Calculated properties

crystal & space group & theory & remark & result \\
\hline
monoclinic NbCo$_{3}$O$_{8}$ & Cc & r2SCAN+U & - & mean Bader effective charge Q$_{B}$ of Co 1.63 e; mean Bader effective charge Q$_{B}$ of Nb 2.87 e; mean Bader effective charge Q$_{B}$ of O -0.97 e \\
tetragonal VRaSi$_{2}$O$_{7}$ & I4/mmm & r2SCAN+U & - & conduction-band density-of-states effective mass 25 m0; CB effective density of states at 300 K 3.2e+21 per cm³; separation between the lowest conduction band and the next one of the same spin 0.00 eV; effective mass of holes 10 m0; effective hole mass for density of states calculations 8.5 m0; effective valence band density of states (300 K) 6.2e+20 per cm³ \\
tetragonal NiGe$_{4}$ & P4/mmm & r2SCAN+rVV10 & - & imaginary part of the interband dielectric function at 0.5 eV 41; imaginary part of the interband dielectric function at 0.75 eV 49; imaginary part of the interband dielectric function at 1 eV 47; imaginary part of the interband dielectric function at 1.25 eV 37; imaginary part of the interband dielectric function at 1.5 eV 39; imaginary part of the interband dielectric function at 2 eV 28 \\
monoclinic Ga$_{11}$CuCo$_{4}$ & P2/m & r2SCAN & - & C$_{46}$ 5.0 GPa \\
rhombohedral Li$_{6}$RbSbO$_{6}$ & R$\bar{3}$m & r2SCAN & - & hole effective mass in the ab plane 1.4 m0; hole effective mass along c 4.6 m0 \\
rhombohedral VPu$_{3}$Na$_{4}$S$_{8}$ & R$\bar{3}$m & r2SCAN & - & plutonium site moment 4.57 μB; vanadium site moment 2.36 μB \\
monoclinic Ba$_{6}$P$_{3}$S & P2$_{1}$/c & r2SCAN+rVV10 & - & average volume of barium atoms by Bader partitioning 33.8 Å^3; average volume of phosphorus atoms by Bader partitioning 45.6 Å^3; average volume of sulfur atoms by Bader partitioning 35.9 Å^3 \\
CaLa3N4 & Pm-3m & r2SCAN & - & CIE L* 49; a* 3; color parameter b* 3; C* (CIELAB color) 4 \\
monoclinic C$_{21}$H$_{17}$AsO & P2$_{1}$ & r2SCAN + SOC & - & spin-splitting energy ΔE (VB) 0.00 meV; conduction-electron spin splitting 0.00 meV \\
monoclinic Cd$_{2}$HgS$_{3}$ & Cc & r2SCAN + SOC & - & spin-splitting energy ΔE (VB) 0.00 meV; spin-splitting coefficient α$_{VB}$ 0.09 eV Å; conduction-electron spin splitting 0.00 meV \\
orthorhombic Sn$_{2}$CoY & Cmcm & r2SCAN & metallic, and in good metals electrons carry most of the heat & Pugh's ratio B/G 1.98; v$_{l}$ 4.33 km s⁻¹; speed of sound (transverse waves) 2.38 km s⁻¹; average speed of sound 2.65 km s⁻¹; Debye temperature 287 K; minimum lattice thermal conductivity κ$_{min}$ 0.67 W m-1 K-1 \\
orthorhombic NiTbGe$_{2}$ & Cmcm & r2SCAN & - & D(E$_{F}$) 0.39 per eV per atom \\